DFT results

Calculations on a surface Ta atom (bonded to 5 N, and to Cl of the adsorbate; 0.7 Å below the adsorbate-free surface's top heavy atom; one of 2 alike) beside intact adsorbed ZrCl4 on clean cubic TaN(100) in a distorted geometry (at a coverage of 0.65/nm²) with RPBE ΔSCF on r2SCAN+rVV10 geometries (remark: its lab check passed, but had no case like this; the thin slab distorts; the surface is metastable, as it has a lower form; the slab is probably too thin, so it may be 0.4 eV off; its calibration, in a metal, may not carry over) yield a Ta 4f7/2 binding energy (referenced to the Fermi level, calibrated to one measured line) of 23.94 eV.